[HISS] monoclinic HfO₂ in P2₁/c, vacant O site, O site surrounded by 3 Hf atoms averaging 2.08 Å away, m_tot(q = +2) = 0 μB, m_tot(q = +1) = 1 μB (remark: such barriers missed their lab check, and real ones can be far lower): classical e⁻ capture barrier (CCD curve crossing, q_initial = +2) = 0.21 eV, Marcus barrier for electron capture in charge state +2 = 0.18 eV
[DD-r²SCAN] Si-I, complex of Li at an interstitial site and a Si vacancy, net spin moment: 2 μB for charge +1, 3 μB for charge 0 (remark: the spin is unsure; from an extrapolated curve; such barriers missed their lab check, and real ones can be far lower): classical barrier to hole trapping by the defect in charge state 0, from configuration-coordinate curves = 0.00 eV
[r2SCAN meta-GGA] beta-Si₃N₄ in P6₃/m, silicon–nitrogen divacancy, N site surrounded by 3 Si atoms averaging 1.73 Å away, m_tot(q = -2) = 1 μB, m_tot(q = -3) = 0 μB (remark: one charge is never the lowest (negative U); from an extrapolated curve; such barriers missed their lab check, and real ones can be far lower): classical barrier to hole trapping by the defect in charge state -3, from configuration-coordinate curves = 1.24 eV
[HISS] wurtzite GaN in P6₃mc, antisite Ga on the N sublattice, net spin moment: 1 μB for charge -1, 0 μB for charge -2 (remark: the carrier changes its orbital on the way; such barriers missed their lab check, and real ones can be far lower): classical e⁻ capture barrier (CCD curve crossing, q_initial = -1) = 0.00 eV, Marcus barrier for electron capture in charge state -1 = 0.00 eV